First-principles data

| compound | symmetry | theory | result |
|---|---|---|---|
| O3-NaTiS2 | - | r2SCAN meta-GGA | C_abs/V of a small sphere in water (400–700 nm) 3.9 μm²/μm³; C_abs/V of a small sphere in water (700–1350 nm) 12 μm²/μm³ |
| Pd1 Pt1 Y2 | P2_1/m | r2SCAN meta-GGA | bandwidth of hyperbolic dispersion 0.00 eV; average interband contribution to Im(ε) in the 800–2500 nm range 33 |
| B1 Cr1 N1 O1 | Pmc2_1 | r2SCAN shifted to the HSE06 gap | long-wavelength index of refraction 2.74; high-frequency relative permittivity 7.51; refractive index n (λ = 589 nm) 3.10; long-wavelength birefringence 0.276; birefringence at a wavelength of 589 nm 0.452; photon energy hν at the 1 per micron onset of direct absorption 2.43 eV |
| B2 Ni1 O6 Pd1 | R-3 | r2SCAN+U shifted to the HSE06 gap | RI at 589 nm (polarization ⊥ c) 2.71; refractive index at 589 nm for light polarized along c 2.41 |
| Co4 Hf1 In1 | F-43m | r2SCAN meta-GGA | Drude plasma energy ħΩ_p 3.26 eV; RMS Fermi velocity 1.96 ×10⁵ m/s; ρ0λ product 9.75 ×10⁻¹⁶ Ω m²; current spin polarization -2 % |
| O12 Rh2 Y5 | C2/m | r2SCAN meta-GGA | avg. Bader charge (Y) 2.25 e; avg. Bader charge (Rh) 1.72 e; avg. Bader charge (O) -1.22 e |
| La1 N8 Np3 Sr2 | Cm | r2SCAN meta-GGA | Js 0.095 T; spin polarization P at the Fermi energy 100 % |
| Hf1 Mg2 Pt9 | P4/mmm | r2SCAN meta-GGA | atomic volume 15 A^3/atom |